Calculated properties

formula  symmetry  case  method  remark  result
luzonite-type Ga$_{0.75}$Al$_{0.25}$As  -  $\mathrm{C_{Ga}}$, atomically ordered alloy, each species in equilibrium with its pure elemental phase  r2SCAN with HSE06 band edges  not checked against measurements  energy of defect formation with the Fermi level at the gap centre 4.98 eV; preferred defect charge q with the electron chemical potential at mid-gap 1 e
bimolecular gas-phase exchange SnCl$_{4}$ + SiH(CH$_{3}$)$_{3}$ → SnHCl$_{3}$ + SiCl(CH$_{3}$)$_{3}$  -  -  transition-state theory with Eckart tunneling on PW6B95-D3(BJ)//ωB97X-D3(BJ)  not checked against measurements  log₁₀[k$_{∞}$(100 °C)/(cm³ molec⁻¹ s⁻¹)] -29.1; log₁₀[k$_{∞}$(200 °C)/(cm³ molec⁻¹ s⁻¹)] -26.0; log₁₀[k$_{∞}$(300 °C)/(cm³ molec⁻¹ s⁻¹)] -23.9; log₁₀[k$_{∞}$(400 °C)/(cm³ molec⁻¹ s⁻¹)] -22.5
clean (111) surface of aluminum  -  Cl atom (bonded to Al of the surface) of the adsorbed product of the step TiCl4 → TiCl3* + Cl*, 0.91 nm⁻² coverage  r2SCAN ΔSCF on r2SCAN+rVV10 geometries  its lab check passed, but had no case like this; the product may have lower forms  E$_{B}$(Cl 2p3/2) (E$_{F}$ = 0, calibrated to one experimental line) 198.11 eV
α-quartz silicon dioxide  -  $\mathrm{S_{O}}$–$\mathrm{v_{Si}}$, charge +1, spin 1/2, about C1 symmetry, nucleus: S with 2 O at 1.57 to 1.59 Å, part of the defect and with the most spin  DD-PBE0 on HSE06 geometries  this charge is never the stable one  ∫(ρ↑ − ρ↓) dV over the atom's Voronoi cell 0.537 electrons
Cl on Sc sites at the coincidence-matched interface of Si-terminated 3C-SiC(111) with Al$_{3}$Sc(111)  -  one impurity atom per 1.16 nm², near-coincidence match of 4:13 surface cells, in-plane rotation 13.9°, misfit accommodated by straining SiC 4.1% and 4.1%  r2SCAN meta-GGA  not checked against measurements; an idealized interface, with no sites tried inside the SiC  min E$_{seg}$ vs. substitutional solute in bulk Al$_{3}$Sc (E$_{seg}$ < 0: segregation favored) -2.48 eV
a-In-Zn-O (cation ratio In:Zn = 1:2)  -  O atom (bonded to 1 In and 3 Zn; 2.26 Å from the defect) at an O vacancy holding two H (charge +2; as one H on metal and a hydroxyl; the missing O was bonded to 2 In and 2 Zn; nearest metals Zn at 1.9 Å, In at 2.4 Å, Zn at 2.7 Å, In at 2.7 Å and Zn at 3.1 Å)  r2SCAN meta-GGA  not checked against measurements; a learned potential made the glass; without the cell's charged background, about 0.2 eV higher per unit of positive charge; with the core hole its sign may differ  O 1s binding energy shift without final-state effects, relative to the O average in the defect-free film 0.51 eV; O 1s binding energy shift in the initial-state approximation, relative to the same atom without the defect 0.34 eV
bare (10$\bar{1}$0) facet of hexagonal wurtzite ZnO  -  C atom (in C5H7O2; bonded to H and 2 C) of reacted acetylacetone (enol) (split into C5H7O2 (on Zn) and H (on O)), 0.75 nm⁻² coverage  PBEsol ΔSCF on r2SCAN+rVV10 geometries  not checked against measurements; other products may be lower  ΔE$_{B}$(C 1s) relative to gas-phase acacH (C bonded to H and 2 C) -0.80 eV
gaseous HNEtMe  -  name: ethylmethylamine  binary-encounter-Bethe (BEB) theory on G0W0 levels//ωB97X-D3(BJ)  not checked against measurements  electron-impact TICS at 10 eV 0.134 Å²; electron-impact TICS at 12 eV 0.417 Å²; electron-impact TICS at 15 eV 1.38 Å²; electron-impact TICS at 20 eV 3.93 Å²; electron-impact TICS at 30 eV 7.82 Å²; electron-impact TICS at 50 eV 11.0 Å²
Ni2Si  Pnma  interstitial O next to a vacancy of Si  RPBE  not checked against measurements  defect formation energy relative to the lowest-energy O site at the Ni-rich limit where a native defect becomes spontaneous 0.00 eV; defect formation energy relative to the lowest-energy O site at the Si-rich limit where a native defect becomes spontaneous 2.71 eV; defect formation energy relative to the lowest-energy O site, with chemical potentials halfway between their extremes 1.17 eV
silicon-I  -  $\mathrm{Zn_{Si}}$–$\mathrm{Cr_{i}}$, charge 0, spin 2, about Cs symmetry, nucleus: Si with 4 Si at 2.33 to 2.41 Å and 1 Cr at 2.55 Å, 2.55 Å from the atom with the most spin  DD-PBE0 on HSE06 geometries  -  ∫(ρ↑ − ρ↓) dV over the atom's Voronoi cell 0.069 electrons
rhenium  P6$_{3}$/mmc  Li impurity  optB86b-vdW on r2SCAN geometries  the same calculation in r2SCAN missed its lab check on differences between solutes  Q$_{vac}$ (equilibrium, from the most stable site) 4.85 eV
dissociation of adsorbed H$_{2}$ into 2 H adatoms on Ir(111) at a Cp coverage of 2.5 nm⁻²  -  slab area 1.61 × 10⁻¹⁴ cm² per cell  harmonic transition-state theory on optB88-vdW//rev-vdW-DF2  the same calculation in rev-vdW-DF2 missed its lab check on clean surfaces' barriers; the saddle is mainly another motion than the bond's breaking  log₁₀ of the forward rate constant k$_{f}$ (s⁻¹) at 200 °C 9.2; log₁₀ of the forward rate constant k$_{f}$ (s⁻¹) at 300 °C 9.6; log₁₀ of the forward rate constant k$_{f}$ (s⁻¹) at 400 °C 9.9; log10 of the reverse reaction rate per site in s⁻¹ at unit coverages and 300 °C 5.4; log10 of the reactive sticking probability at 300 °C, assuming no blocking by the layer -2.3